Simulation summary

According to PBEsol on rescaled r²SCAN geometries, interstitial S (S_i) diffusion in hexagonal Ti5Si3 [P6_3/mcm] (remark: not checked against measurements; a lower path may have been missed) has a migration energy E_m along [001] excluding zero-point energy of 3.38 eV and an E_m along [001] (incl. r2SCAN ZPE) of 3.36 eV.